An O atom (neighbours Ga at 1.81 Å (which has 4 O), Ga at 1.87 Å (4 O), In at 2.23 Å (6 O)) in low-density amorphous structure of InGaZnO<sub>4</sub> at 5.24 grams per cubic centimetre (quenched sample no. 3, free of defects, convolved with a 1 eV broadening function, energies calibrated on the observed peak of ZnO) was studied in LAK with a full core hole on r2SCAN geometries (remark: not checked against measurements; a learned potential made the glass), where its peak cross-section of the O K-edge absorption (1st of 2 peaks) equals 1.14 Mb and its peak cross-section of the O K-edge absorption (2nd of 2 peaks) equals 0.38 Mb.